{"formula": "GaPtBa2", "sg": "R3m, No. 160", "xc": "HSE06", "calculated VBM–CBM gap [eV]": 0.00}